Simulation summary

amorphous form of InGaZnO4, Zn atom (bonded to 4 O; 3.30 Å from the defect) at an O vacancy holding one H (charge +1; as H on metal; the missing O was bonded to 2 In, 1 Ga and 1 Zn; nearest metals Ga at 1.7 Å, In at 2.4 Å, Zn at 2.6 Å, In at 2.8 Å and Zn at 3.2 Å); LAK on r²SCAN geometries (remark: such values missed their lab check; a learned potential made the glass); ⁶⁷Zn quadrupole coupling C_Q (eQV_zz/h) 19.1 MHz